First-principles data

1. NiAg2Cu4 in I4mm, -4.5% biaxial strain in the (001) plane: PBEsol cell volume per atom 13 Å^3/atom
2. perovskite lutetium chromite: PBE+U (remark: not the ground state) largest single-site spin moment (m_max) 2.835 Bohr magnetons; vs lab value: ordered moment 2.51 μB (for Cr, 4.2 K)
3. Ag2TaNbO6 in R3, pressure: 6 GPa: PBEsol direction-averaged hole mass m_h (harmonic mean) 1.693 m_0
4. CaCdPb in P-62m: PBEsol density of states N(E) averaged over approximately E_F ± 0.2 eV 0.203 states/eV per atom
5. Y2ScIn3N6 in C2, +1.6% uniaxial strain along [001]: r2SCAN (remark: doubtful) direction-averaged hole mass m_h (harmonic mean) 0.829 m_0
6. NiPt in P2, +0.8% axial strain in the [001] direction: PBE cell volume per atom 14 Å^3/atom
7. TiNb2N3 in P-3m1: PET-OMAD-S (machine-learned potential) bulk modulus 288 GPa
8. BaMgTe4 in P2_1/c: PBEsol bulk modulus 31 GPa
9. TiNbNi4 in F-43m: LDA density of states N(E) averaged over approximately E_F ± 0.2 eV 1.561 states/eV per atom
10. ordered Hf1.5Zr0.5N in Amm2: LDA density of states N(E) averaged over approximately E_F ± 0.4 eV 0.455 states/eV per atom
11. iridium disulfide in Pa-3: optB88-vdW density of states N(E) averaged over approximately E_F ± 0.4 eV 0.677 states/eV per atom
12. ordered Ga0.5Al0.5Sb in Cm, +1.5% axial strain in the [010] direction: PET-OMat-S+D3(BJ) (machine-learned potential) E_strain 1.421 meV per atom, tension-positive uniaxial stress 1.074 GPa